Simulation summary

Within collision-limit rate theory on ωB97M-V//ωB97X-D3(BJ), the gas-phase reaction Al(CH3CH(CH3)O)(CH3)2 + B(OH)(OSiH3)2 → Al(OB(OSiH3)2)(CH3)2 + CH3CH(CH3)OH (second reactant: a molecular model of boron's hydroxyl; surface modeled: silica) (remark: not checked against measurements; no saddle was found, and the real rate may be far lower; the pair has a much lower bound form, so the molecule may stay on the site instead; the new group bends back onto the metal, which a surface may not allow) is found to have an upper bound on log10(reaction probability per collision) at 200 °C (high-pressure limit) of -0.1, an upper bound on log10(reaction probability per collision) at 300 °C (high-pressure limit) of -0.1 and an upper bound on log10(reaction probability per collision) at 400 °C (high-pressure limit) of -0.2.